First-principles data

formula; symmetry; case; functional; result
Ni3In; P63/mmc; Cu substituting for Ni, 1 in 18; DFT (PBEsol); "density of states within about 0.4 eV of the Fermi energy 1.172 states/eV per atom; spin polarization ratio near the Fermi energy -11.07 %; maximum spin magnetic moment on a single atom 0.122 μB"
Cu₃SbSe₄; Pmn2₁; -; DFT (PBEsol); density of states within about 0.4 eV of the Fermi energy 0.425 states/eV per atom